We ran DFT (r2SCAN) on B6 Fe2 Sc1 (Immm) and found that its mean atoms-in-molecules (AIM) basin volume for Sc is 10.1 Å^3, its mean atoms-in-molecules (AIM) basin volume for Fe is 8.8 Å^3 and its mean atoms-in-molecules (AIM) basin volume for B is 8.1 Å^3.

When KLiSe (P4/nmm) is calculated with DFT (r2SCAN), the mean atoms-in-molecules (AIM) basin volume for K is 22.6 Å^3, the mean atoms-in-molecules (AIM) basin volume for Li is 3.8 Å^3 and the mean atoms-in-molecules (AIM) basin volume for Se is 46.7 Å^3.

We ran DFT (r2SCAN) on Au1 Ga2 Sr8 (Cm) and found that its mean atoms-in-molecules (AIM) basin volume for Sr is 33.1 Å^3, its mean atoms-in-molecules (AIM) basin volume for Au is 62.2 Å^3 and its mean atoms-in-molecules (AIM) basin volume for Ga is 67.5 Å^3.

When C13H13IO4S (P-1) is calculated with r2SCAN+rVV10, the mean atoms-in-molecules (AIM) basin volume for C is 9.5 Å^3, the mean atoms-in-molecules (AIM) basin volume for H is 6.5 Å^3, the mean atoms-in-molecules (AIM) basin volume for O is 16.0 Å^3, the mean atoms-in-molecules (AIM) basin volume for S is 16.8 Å^3 and the mean atoms-in-molecules (AIM) basin volume for I is 44.4 Å^3.

We ran DFT (r2SCAN) on Co2As (Fm-3m) and found that its mean atoms-in-molecules (AIM) basin volume for Co is 11.6 Å^3 and its mean atoms-in-molecules (AIM) basin volume for As is 14.7 Å^3.

When Al1 Ca4 Zn1 (P4/mmm) is calculated with DFT (r2SCAN), the mean atoms-in-molecules (AIM) basin volume for Ca is 19.8 Å^3, the mean atoms-in-molecules (AIM) basin volume for Zn is 53.9 Å^3 and the mean atoms-in-molecules (AIM) basin volume for Al is 51.2 Å^3.

We ran r2SCAN+rVV10 on At1 Se1 Ta1 (F-43m) and found that its mean atoms-in-molecules (AIM) basin volume for Ta is 15.5 Å^3, its mean atoms-in-molecules (AIM) basin volume for Se is 28.7 Å^3 and its mean atoms-in-molecules (AIM) basin volume for At is 37.8 Å^3.

We ran r2SCAN+rVV10 on Ce1 La1 Rb2 Te4 (P2/m) and found that its mean atoms-in-molecules (AIM) basin volume for Rb is 30.2 Å^3, its mean atoms-in-molecules (AIM) basin volume for La is 23.9 Å^3, its mean atoms-in-molecules (AIM) basin volume for Ce is 23.3 Å^3 and its mean atoms-in-molecules (AIM) basin volume for Te is 53.3 Å^3.

We ran r2SCAN+rVV10 on Br1 P5 Sr8 (I-4) and found that its mean atoms-in-molecules (AIM) basin volume for Sr is 20.2 Å^3, its mean atoms-in-molecules (AIM) basin volume for P is 40.2 Å^3 and its mean atoms-in-molecules (AIM) basin volume for Br is 36.7 Å^3.

When Ag2SnSbS4 (Pmn21) is calculated with r2SCAN+rVV10, the mean atoms-in-molecules (AIM) basin volume for Ag is 18.2 Å^3, the mean atoms-in-molecules (AIM) basin volume for Sn is 18.9 Å^3, the mean atoms-in-molecules (AIM) basin volume for Sb is 20.0 Å^3 and the mean atoms-in-molecules (AIM) basin volume for S is 22.8 Å^3.

We ran DFT (r2SCAN) on Al1 Ca2 Pt2 Zn1 (Ibam) and found that its mean atoms-in-molecules (AIM) basin volume for Ca is 14.6 Å^3, its mean atoms-in-molecules (AIM) basin volume for Pt is 36.7 Å^3, its mean atoms-in-molecules (AIM) basin volume for Zn is 14.5 Å^3 and its mean atoms-in-molecules (AIM) basin volume for Al is 7.3 Å^3.

When Mg4RhPd (P4/mmm) is calculated with DFT (r2SCAN), the mean atoms-in-molecules (AIM) basin volume for Mg is 7.2 Å^3, the mean atoms-in-molecules (AIM) basin volume for Rh is 38.2 Å^3 and the mean atoms-in-molecules (AIM) basin volume for Pd is 37.1 Å^3.

We ran r2SCAN+rVV10 on AgOs2F12 (P-1) and found that its mean atoms-in-molecules (AIM) basin volume for Ag is 16.6 Å^3, its mean atoms-in-molecules (AIM) basin volume for Os is 10.1 Å^3 and its mean atoms-in-molecules (AIM) basin volume for F is 14.1 Å^3.

We ran r2SCAN+rVV10 on C15H14N2O2 (P-1) and found that its mean atoms-in-molecules (AIM) basin volume for C is 10.2 Å^3, its mean atoms-in-molecules (AIM) basin volume for H is 6.2 Å^3, its mean atoms-in-molecules (AIM) basin volume for O is 17.2 Å^3 and its mean atoms-in-molecules (AIM) basin volume for N is 11.8 Å^3.

We ran DFT (r2SCAN) on Cr1 Hf5 Ru4 (Pmma) and found that its mean atoms-in-molecules (AIM) basin volume for Hf is 13.4 Å^3, its mean atoms-in-molecules (AIM) basin volume for Cr is 17.7 Å^3 and its mean atoms-in-molecules (AIM) basin volume for Ru is 21.1 Å^3.

When Ca1 Pt2 Y1 (Pmn21) is calculated with DFT (r2SCAN), the mean atoms-in-molecules (AIM) basin volume for Ca is 13.8 Å^3, the mean atoms-in-molecules (AIM) basin volume for Y is 15.2 Å^3 and the mean atoms-in-molecules (AIM) basin volume for Pt is 30.6 Å^3.

We ran r2SCAN+U on Cl8 Li2 Sn1 U1 (P-1) and found that its mean atoms-in-molecules (AIM) basin volume for Li is 3.7 Å^3, its mean atoms-in-molecules (AIM) basin volume for U is 19.2 Å^3, its mean atoms-in-molecules (AIM) basin volume for Sn is 23.0 Å^3 and its mean atoms-in-molecules (AIM) basin volume for Cl is 35.6 Å^3.

When Bi1 Ge1 Y1 (Cmcm) is calculated with r2SCAN+rVV10, the mean atoms-in-molecules (AIM) basin volume for Y is 17.1 Å^3, the mean atoms-in-molecules (AIM) basin volume for Ge is 28.0 Å^3 and the mean atoms-in-molecules (AIM) basin volume for Bi is 30.8 Å^3.

When Cl2 Cs6 H1 I3 (C2/m) is calculated with r2SCAN+rVV10, the mean atoms-in-molecules (AIM) basin volume for Cs is 41.8 Å^3, the mean atoms-in-molecules (AIM) basin volume for H is 25.3 Å^3, the mean atoms-in-molecules (AIM) basin volume for I is 61.9 Å^3 and the mean atoms-in-molecules (AIM) basin volume for Cl is 40.2 Å^3.

When As3 W2 (C2/m) is calculated with DFT (r2SCAN), the mean atoms-in-molecules (AIM) basin volume for W is 15.0 Å^3 and the mean atoms-in-molecules (AIM) basin volume for As is 19.1 Å^3.

When Hf2 Ti1 Zn3 (P4/mmm) is calculated with DFT (r2SCAN), the mean atoms-in-molecules (AIM) basin volume for Hf is 16.6 Å^3, the mean atoms-in-molecules (AIM) basin volume for Ti is 12.2 Å^3 and the mean atoms-in-molecules (AIM) basin volume for Zn is 18.5 Å^3.

We ran DFT (r2SCAN) on Ru2O5 (C2/m) and found that its mean atoms-in-molecules (AIM) basin volume for Ru is 10.2 Å^3 and its mean atoms-in-molecules (AIM) basin volume for O is 13.3 Å^3.

When Ge1 In1 Ir2 Mg4 (P-6m2) is calculated with DFT (r2SCAN), the mean atoms-in-molecules (AIM) basin volume for Mg is 6.5 Å^3, the mean atoms-in-molecules (AIM) basin volume for Ir is 37.6 Å^3, the mean atoms-in-molecules (AIM) basin volume for In is 22.6 Å^3 and the mean atoms-in-molecules (AIM) basin volume for Ge is 22.5 Å^3.

We ran DFT (r2SCAN) on B1 Mg2 O5 Rh1 (Pbam) and found that its mean atoms-in-molecules (AIM) basin volume for Mg is 4.5 Å^3, its mean atoms-in-molecules (AIM) basin volume for Rh is 11.9 Å^3, its mean atoms-in-molecules (AIM) basin volume for B is 1.6 Å^3 and its mean atoms-in-molecules (AIM) basin volume for O is 12.8 Å^3.